Computed values

formula	space group	system	method	remark	result
Ag<sub>2</sub>ZnSiS<sub>2</sub>Se<sub>2</sub>	Fmm2	on the lattice of Ag2ZnGeS2Se2	rVV10	-	calculated smallest direct gap 0.471 eV
CrFe<sub>4</sub>Co	F-43m	on the lattice of CrFe4Pd	r2SCAN+rVV10	-	net moment 2.59 μB/atom
W<sub>2</sub>IrNi	Pmm2	-	HSE06	-	volume 14.0 Å³/atom
HfTaF<sub>6</sub>	Fm-3m	-	SevenNet-l3i5 (machine-learned potential)	-	lowest optical phonon at the zone centre (negative if imaginary) 25.41 cm⁻¹
TaCoGe	P4/nmm	-	PBEsol	-	energy of formation -0.44 eV/atom
InBNAs	R3m	-	LDA	-	energy of formation 0.08 eV/atom
SrMn<sub>2</sub>Sb<sub>2</sub>	P-3m1	-	HISS	not the ground state; doubtful: it relaxed to a cell whose proportions differ from the given one's by over 8%	volume 29.7 Å³/atom
Al<sub>3</sub>BAs<sub>2</sub>P<sub>2</sub>	Fmm2	-	r2SCAN	-	volume 19.2 Å³/atom
ScCd<sub>2</sub>BiO<sub>6</sub>	R3	-	r2SCAN	-	volume 13.0 Å³/atom
NaAgYInI<sub>6</sub>	R3	-	LDA	-	energy of formation -1.31 eV/atom
MgCdTe2	Cm	-	LDA	-	volume 33.3 Å³/atom
Ti<sub>2</sub>PtAg	P4/mmm	-	PBEsol	-	resistivity times mean free path, ρλ (mean over directions) 6.627 10⁻¹⁶ Ω m²; resistivity times mean free path, ρλ (in the basal plane) 6.557 10⁻¹⁶ Ω m²; resistivity times mean free path, ρλ (along c) 6.773 10⁻¹⁶ Ω m²; Poisson's ratio (Hill average) 0.342; longitudinal speed of sound in a polycrystal 4.835 km/s; transverse speed of sound in a polycrystal 2.369 km/s
CoCu2In2	P3m1	at 8 GPa	HSE06	-	density of states within about 0.2 eV of the Fermi level 0.271 states/eV per atom; spin polarisation near the Fermi level -22.69 %
Bi2Cd2NaK	P4mm	-	HSE06	-	bulk modulus 19 GPa
BaRhSbO6	P312	-	HSE06	without LO-TO splitting	top optical phonon 673 cm-1
Ga<sub>2</sub>AlPTe<sub>3</sub>	Cm	-	PBEsol	-	volume 27.1 Å³/atom